First-principles data

Compound  Space group  Case  Theory  Result
hcp Co  -  substitutional germanium impurity, 4.17% Ge-doped  DFT (r2SCAN)  density of states N(E) averaged over approximately EF ± 0.4 eV 0.811 states/eV per atom; spin polarization P close to the Fermi level -63.80 %; total spin moment per cell 38.82 μ_B; largest on-site spin moment 1.786 μ_B
Pb4SnSeTe4  R-3m  (11-20) surface, 4.5 Å film  DFT (LDA)  calculated minimum direct energy gap 1.080 eV
La2Au4GaSi3  P-4m2  Ge substituting for Si (4-fold site), 1 in 12  DFT-PBEsol  substitution energy E_sub 0.01 eV
NiAl₇  Fm3̄m  neutral nickel vacancy, supercell size: 64 atoms, chemical potential limit: Al-rich  BEEF-vdW  defect formation enthalpy ΔHf 0.62 eV